First-principles data

Experiment gives undoped WO3 (γ, monoclinic I) a band gap of 2.6 eV (298 K). With B3PW91, we obtain for hafnium replacing tungsten (HfW) in tungsten(VI) oxide (WO<sub>3</sub>) (Pbcn) (1 out of 8) (remark: doubtful: the k-mesh, or the interpolation on it, may be too coarse) a calculated largest gap near E<sub>F</sub> of 2.416 eV, a total magnetization of the cell of 0.500 μB and a maximum local spin moment of 0.075 μB.

Calculations on a (010) film of TiSi (about 8 Å thick, with Nb for the outermost Ti) with LDA yield an electronic density of states near the Fermi level (within about 0.2 eV) of 0.814 states/eV per atom.

Calculations on the (100) surface of LaFeCoB<sub>2</sub> (I-4m2) (slab thickness = 5.4 Å) with r2SCAN+rVV10 yield a calculated band gap of 0.00 eV.

With PET-OMat-S (machine-learned potential), we obtain for a neutral arsenic-site vacancy (VAs) in AuGeAs<sub>2</sub> (I-42d) (32-atom supercell, elemental reference states) a defect formation energy of 1.19 eV.

Calculations on the (001) surface of Ti<sub>2</sub>Nb<sub>3</sub>N<sub>5</sub> (C2/m) (slab thickness = 9.7 Å) with r2SCAN+D3(BJ)-ATM yield a surface energy of 2.26 J m-2.

With PBEsol, we obtain for the (110) surface of La3Cu2Zn (P4/mmm) (7.7 Å film) a calculated band gap of 0.00 eV.

With HSE06, we obtain for a neutral lead-site vacancy (VPb) (site 2 of 2) in Pb<sub>3</sub>CdSn<sub>2</sub>S<sub>6</sub> (P-1) (supercell of 36 atoms) a calculated largest gap near E<sub>F</sub> of 0.649 eV and a calculated energy gap between occupied and unoccupied states of 0.649 eV.

With HSE06, we obtain for the (100) surface of D022 MoNi<sub>3</sub> (slab thickness = 3.5 Å) a WF of 4.87 eV.

Calculations on selenium replacing sulfur (SeS) in Pd<sub>3</sub>AgS<sub>4</sub> (P4<sub>2</sub>/m) (1 out of 16) with r2SCAN+D3(BJ)+SOC (remark: doubtful: it includes the strain energy of another functional's geometry) yield a substitution energy of 0.31 eV.

Calculations on Ba<sub>2</sub>AuCu (Amm2) with LDA yield an electronic density of states near the Fermi level (within about 0.2 eV) of 0.725 states/eV per atom and a mean Fermi velocity ⟨v<sub>F</sub>⟩ of 4.220 10⁵ m/s.

Calculations on PbCdSn<sub>2</sub>S<sub>4</sub> (C2/m) with PET-MAD-S 1.6 (machine-learned potential) yield a Debye temperature Θ<sub>D</sub> from the average sound velocity of 220.7 K.

With PBEsol, we obtain for the (11-20) surface of cobalt monoxide (CoO) (P6<sub>3</sub>mc) (slab thickness = 8.6 Å) (remark: not the ground state; doubtful: the result may have an error that comes from the set-up or the analysis) a surface energy of 0.77 J m-2.

With HSE06, we obtain for the (11-20) surface of NaMgCuF6 (P312) (5.1 Å film) (remark: doubtful: the run may have ended in a false, metastable or unconverged electronic or spin state) a mean NN distance of 1.839 angstrom and a minimum distance between any two atoms of 1.737 angstrom.

Calculations on Ge substituting for V in scheelite-type YVO4 (I41/a) (25% Ge) with AM05 yield a total magnetization of the cell of 1 μB and a maximum local spin moment of 0.132 μB.

Calculations on neutral antisite silver on the molybdenum sublattice (AgMo) in a sheet of Ag<sub>2</sub>MoBr<sub>6</sub> (supercell of 36 atoms) with HSE03 yield a total magnetization of the cell of 3 μB and a maximum local spin moment of 1.853 μB.

Calculations on a neutral O vacancy (site 3 of 3) in Sc5CO5 (C2/m) (33-atom cell, from the pure elements) with TM (remark: doubtful: it includes the strain energy of another functional's geometry) yield a defect formation energy of 6.74 eV.

With r2SCAN, we obtain for germanium replacing antimony (GeSb) (9-fold site) in Pd<sub>2</sub>Sb (Cc) (1 out of 12) a cell length a of 3.436 angstrom, a unit-cell edge length b of 17.46 angstrom, a cell length c of 6.951 angstrom, an average distance from the dopant site to its 9 nearest neighbors of 2.638 angstrom and a change in cell volume per atom of -1.164 %.

With LDA, we obtain for NaCdSbS<sub>3</sub> (C2/c) a calculated direct gap E<sub>g</sub>,dir of 1.951 eV.

With r2SCAN, we obtain for the (010) surface of InBiS<sub>2</sub> (C2/m) (slab thickness = 5.6 Å) an ionization potential of 5.33 eV.

Calculations on Al₂GaInSe₆ (Cm, #8) with PET-OMAD-S+D3(BJ) (machine-learned potential) yield an E<sub>f</sub> of -0.59 eV/atom.

With PET-OMat-S (machine-learned potential), we obtain for TaSiGe<sub>2</sub> (P-4m2) an atomic volume of 23.4 Å³/atom.

With PBEsol, we obtain for a neutral B vacancy (site 3 of 3) in TiTaB3 (Cmcm) (50-atom cell, from the pure elements) a defect formation energy of 3.15 eV.

Calculations on the (110) surface of IrRhGe4 (I41/amd) (6.2 Å film) with r2SCAN yield a surface energy of 1.06 J m-2.

Calculations on Ru<sub>2</sub>Co<sub>3</sub>Ni<sub>2</sub> (R3m) with PBEsol yield an electronic density of states near the Fermi level (within about 0.4 eV) of 1.443 states/eV per atom, a spin polarisation in the vicinity of the Fermi level of -24.78 % and a maximum local spin moment of 1.413 μB.